Calculated properties

niobium subnitride (space group P-31m, trigonal), Cu diffusing by the vacancy mechanism, on the Nb sublattice, in a pair with one Nb vacancy / RPBE on r2SCAN geometries (remark: not checked against measurements; activation energies built on it missed their lab check) / migration barrier within the (001) plane 2.69 eV / upper-bound activation energy for migration in three dimensions 2.99 eV / energy of the highest solute–vacancy exchange transition state above the lowest-energy solute–vacancy pair 2.63 eV
scandium vacancy on the Sc/Si-terminated (001) face of ScSi in the CrB structure, unreconstructed / RPBE (remark: the same calculation in r2SCAN missed its lab check on pure metals' adatoms; a lower path may exist) / Em (∥ [100]) 1.48 eV / diffusion activation energy Q = E_f + Em along [100], stoichiometric crystal at 300 °C 2.48 eV / hopping barrier across [100] 2.56 eV / E_f + Em, diffusion ⊥ [100], stoichiometric, 300 °C 3.56 eV
fcc copper, vacancy-mediated vanadium diffusion on the Cu sublattice, path: the lowest for long-range travel / PBEsol / migration barrier Em 0.75 eV
diffusion of the Ti self-interstitial along the (101) twin boundary in C54 TiSi2, with a the shortest axis and c the longest / RPBE (remark: not checked against measurements; a path might leave an antisite behind; may depend on the cell's width) / activation energy for migration along [010] 1.09 eV / lowest-direction migration energy relative to bulk -0.07 eV / migration barrier in the easiest direction minus the bulk's, plus the segregation energy -0.09 eV
hafnium disilicide (space group Cmcm, orthorhombic), Si–vacancy pair on the Hf sublattice / r2SCAN (remark: this method missed its lab check on diffusion in compounds; a lower path may exist) / activation energy for migration along [100] 3.33 eV / diffusion activation energy Q along the a axis, defect formation plus migration, stoichiometric composition at 300 °C 5.66 eV / activation energy for migration along [001] 3.61 eV / Ea of diffusion along [001], formation energy included, stoichiometric material at 300 °C 5.94 eV / migration barrier along the c axis relative to the lowest metastable state on the path 3.30 eV
hcp Co (space group P63/mmc), Si migration by the vacancy mechanism, path: the lowest for long-range travel within one plane, on Co's site, paired with a vacancy of Co / PBEsol / migration barrier Em 0.75 eV
metallic rhodium (space group Fm-3m, cubic), vacancy-mediated Si diffusion on the Rh sublattice, path: the lowest for long-range travel / r2SCAN / migration barrier Em 1.15 eV
polar orthorhombic hafnium dioxide (space group Pca2_1, orthorhombic), vacancy-mediated W diffusion on the Hf sublattice, path: the lowest for long-range travel along one line, charge -2 / HSE06 (remark: not checked against measurements) / migration barrier Em 2.98 eV
rhodium adatom on the Si termination of MnP-type RhSi(001), unreconstructed, termination with the lowest surface energy / RPBE (remark: the same calculation in r2SCAN missed its lab check on pure metals' adatoms; its lowest form is Si vacancy plus Si adatom plus Rh adatom; a lower path may exist; may depend on the cell's size; this ideal face wouldn't be stable in equilibrium) / hopping barrier across [010] 1.67 eV / E_f + Em, diffusion ⊥ [010], stoichiometric, 300 °C 1.83 eV / energy barrier for migration transverse to [010] from the lowest metastable minimum on the path 1.44 eV
alpha-germanium, H(i) diffusion, path: the lowest for long-range travel, charge +1 / r2SCAN / migration barrier Em 0.59 eV
adsorbed Al atom on the Al termination of D0_22-ordered Al3Hf(001), surface atoms repositioned to the most stable arrangement identified in the cell of the ideal termination / r2SCAN (remark: this method missed its lab check on pure metals' adatoms) / diffusion barrier Em 0.80 eV / diffusion activation energy including the defect formation energy, for the stoichiometric crystal at 300 °C 1.12 eV / migration barrier counted from the lowest metastable state on its path 0.58 eV
zirconium(III) nitride (space group Fm-3m, cubic), Mo diffusing by the vacancy mechanism, on the Zr sublattice, in a pair with one Zr vacancy / RPBE on r2SCAN geometries (remark: not checked against measurements; activation energies built on it missed their lab check) / 3D migration barrier 3.68 eV / energy of the highest solute–vacancy exchange transition state above the lowest-energy solute–vacancy pair 3.68 eV
the Si adatom on Si-terminated ThSi2-type LaSi2(112), ideal cut, lowest-energy termination / PBEsol (remark: the same calculation in r2SCAN missed its lab check on pure metals' adatoms; this ideal face wouldn't be stable in equilibrium) / hopping barrier across [-110] 1.38 eV
hcp elemental ruthenium, O(i) diffusion, path: the lowest for long-range travel along one line / PBEsol / migration barrier Em 1.06 eV
Au adatom on the Al/Au-terminated (10-1) surface of P21/m AuAl, β = 92° unit cell, ideal cut with the energetically most stable termination / RPBE (remark: the same calculation in r2SCAN missed its lab check on pure metals' adatoms; a lower path may exist; may depend on the cell's size; this ideal face wouldn't be stable in equilibrium) / hopping barrier across [010] 0.63 eV
beta-trisilicon tetranitride, Au(i) diffusion, path: the lowest for long-range travel along one line, charge +1 / HSE06 (remark: not checked against measurements) / migration barrier Em 0.22 eV / volume of migration, defined as +∂Em/∂p 0.1 Å^3 / rate of change of the diffusion barrier with equibiaxial tensile strain in the (001) plane -17 meV/% / change in migration barrier per unit tensile strain, uniaxial stress along [100] -5 meV/%
diffusion of the Ni self-interstitial along the Σ7 (321)[-111] symmetric tilt grain boundary in CsCl-type NiAl / RPBE (remark: not checked against measurements; may depend on the cell's width) / activation energy for migration along [1-45] 1.29 eV / lowest-direction migration energy relative to bulk 0.32 eV / migration barrier in the easiest direction minus the bulk's, plus the segregation energy -2.64 eV
divanadium nitride (space group P-31m, trigonal), Cu diffusing by the vacancy mechanism, on the V sublattice, in a pair with one V vacancy / HSE06 on r2SCAN geometries (remark: not checked against measurements; a hybrid on so coarse a k-mesh is unreliable in a metal; activation energies built on it missed their lab check) / migration barrier within the (001) plane 0.94 eV
diffusion of the Si vacancy along the coincidence interface of Pnma NiSi(010) with Ta-terminated WC-type TaN(0001), matched at 5:19 surface cells, rotated by 7.4°, TaN strained by 3.5% and -3% / r2SCAN (remark: this method missed its lab check; an idealized interface) / activation energy for migration along [100] 1.37 eV / activation energy for migration along [00-1] 1.37 eV / lowest-direction migration energy relative to bulk 0.41 eV / migration barrier in the easiest direction minus the bulk's, plus the segregation energy -0.55 eV
tungsten mononitride (space group Pm-3m, cubic), Co(i) diffusion / RPBE on r2SCAN geometries (remark: not checked against measurements; a lower path may be missing) / 3D migration barrier 5.29 eV / highest saddle-point energy along the Co diffusion path relative to bulk Co 6.54 eV
copper dialuminide (space group I4/mcm, tetragonal), Al–vacancy pair on the Cu sublattice / RPBE (remark: the same calculation in r2SCAN missed its lab check on diffusion in compounds) / migration barrier perpendicular to the c axis 1.29 eV / sum of defect formation energy and basal-plane migration barrier, stoichiometric crystal at 300 °C 2.59 eV / activation energy for migration along [001] 0.75 eV / Ea of diffusion along [001], formation energy included, stoichiometric material at 300 °C 2.05 eV
TaN (space group P-6m2), Si migration by the vacancy mechanism, on Ta's site, paired with a vacancy of Ta / r2SCAN (remark: not checked against measurements; a structure wasn't relaxed in its final electronic state; activation energies built on it missed their lab check) / migration barrier within the (001) plane 3.79 eV / upper-bound activation energy for migration in three dimensions 4.58 eV / energy of the highest solute–vacancy exchange transition state above the lowest-energy solute–vacancy pair 3.79 eV
W vacancy on Si-terminated W5Si3-type W5Si3(100), unreconstructed, termination with the lowest surface energy / PBEsol (remark: the same calculation in r2SCAN missed its lab check on pure metals' adatoms; may not be converged with the cell's size) / Em (∥ [001]) 1.58 eV / diffusion activation energy Q = E_f + Em along [001], stoichiometric crystal at 300 °C 2.24 eV
zincite (zinc monoxide), Cu(i) diffusion, path: the lowest for long-range travel within one plane, charge +1 / PBEsol (remark: not checked against measurements) / migration barrier Em 0.44 eV